TiO₂ (rutile phase, 8-f.u. supercell, 1 Ti replaced with Sn), (110) layer biaxially strained by -2%, C2/m space group by r2SCAN+rVV10 (remark: not checked against measurements) -> E(strained) − E(stress-free) 44.1 meV per formula unit, in-plane stress (σxx + σyy)/2 (tensile positive) -12.0 GPa
rutile TiO₂, (100) layer biaxially strained by +1%, C2/m space group by r2SCAN+rVV10 (remark: not checked against measurements; its symmetry isn't settled) -> E(strained) − E(stress-free) 6.7 meV per formula unit, in-plane stress (σxx + σyy)/2 (tensile positive) 3.4 GPa